## the reaction CH3CHC(O)CHCCHCHCH* + O* → CH3CHC(O)CHCCHCHC* + OH* on Ru(0001)
rev-vdW-DF2 results
remark: not checked against measurements
reaction energy with each species adsorbed separately: 0.40 eV

## RhF6 + B → RhF5 + BF reaction with all species adsorbed on Rh(111)
RPBE//rev-vdW-DF2 results
remark: this method puts whole depositions too far uphill
reaction energy with each species adsorbed separately: -2.88 eV

## dissociation of adsorbed CH3CHC into adsorbed CH2CHC and H on Mo(110)
rev-vdW-DF2 results
remark: not checked against measurements
reaction energy with each species adsorbed separately: -0.57 eV

## bare iridium (111) facet, etch step O2(g) → O (on 1 Ir) + O (on 3 Ir) (O2 breaking its O-O bond), 1.02 nm² surface cell
RPBE//r2SCAN+rVV10 results
remark: not checked against measurements; its electronic state is in doubt
reaction energy from the separated reactants to the product: -1.76 eV

## Si(100)-(2×1) with two Cl per dimer, one on each dimer atom, reaction Cl* + Si2H6 → H* + SiH2(SiH3)Cl, 1.18 nm² supercell
HSE06-D3(BJ)//r2SCAN+rVV10 results
remark: not checked against measurements
ΔE, separated reactants → adsorbed products: -0.10 eV
overall reaction energy, separated reactants to separated products: 0.04 eV
byproduct desorption energy, E_des: 0.14 eV

## reaction Al(EtCp)(CH3)2* → Al(EtCp)(CH3)* + CH3* on Al-terminated RuAl(100)
r2SCAN+rVV10//rev-vdW-DF2 results
remark: this method puts whole depositions too far uphill
reaction energy with each species adsorbed separately: 0.22 eV

## amorphous SiO2 with 4.1×10¹⁴ OH/cm², reaction O-H* + Ru(chd)(CO)3 → O-Ru(CO)3(chd·H)* (Ru(chd)(CO)3 = tricarbonyl(1,3-cyclohexadiene)ruthenium) at a full inhibitor layer of bis(dimethylamino)dimethylsilane (bound by SiMe2(NMe2)2 + H* → SiC4H12N* + C2H7N; 2.1 per nm²), less one molecule per cell,, 1.45 nm² supercell
r2SCAN+rVV10 results
remark: not checked against measurements; one patch of a glass that a learned potential made; the reference layer relaxed to a lower form; the slab has a lower form
ΔE, separated reactants → adsorbed products: -0.16 eV

## elementary step CF* -> C* + F* on the Cu(111) surface
optB88-vdW//rev-vdW-DF2 results
remark: not checked against measurements
reaction energy with each species adsorbed separately: 0.61 eV

## reaction Al(iPr-amd)* → Al* + iPr-amd* on Al/Co-terminated CoAl(110), iPr-amd: N,N'-diisopropylacetamidinate
r2SCAN+rVV10//rev-vdW-DF2 results
remark: this method puts whole depositions too far uphill; the slab's lower magnetic state isn't used
reaction energy with each species adsorbed separately: 0.90 eV

## TiSi2(131) surface step SiH2F2(ad) → SiHF2(ad) + H(ad) (Strukturbericht C54, Si/Ti-terminated, cell edges a < b < c)
r2SCAN+rVV10//rev-vdW-DF2 results
remark: not checked against measurements
reaction energy with each species adsorbed separately: -0.54 eV

## PH2* ⟶ PH* + H* at the Si-terminated (011) facet of IrSi (lattice constants b < a < c)
RPBE//rev-vdW-DF2 results
remark: not checked against measurements
reaction energy with each species adsorbed separately: -0.06 eV